Computed values

Crystal & Symmetry & System & Theory & Remark & Isotropic hyperfine coupling constant of ¹⁷⁷Hf [MHz] & Dipolar ¹⁷⁷Hf hyperfine coupling constant T (A∥ = a_iso + 2T) [MHz] \\
\hline
polar orthorhombic hafnium dioxide & Pca21 & tantalum at the hafnium position (TaHf), charge -1, spin 1, about C1 symmetry, nucleus: Hf with 7 O at 2.05 to 2.23 Å, 3.42 Å from the atom with the most spin, mean of 2 alike & DD-PBE0 on HSE06 geometries & hardly checked against measurements for such a metal; the electron may be partly the host's own; the isotropic part lacks core polarization & 8.24 & -0.24 \\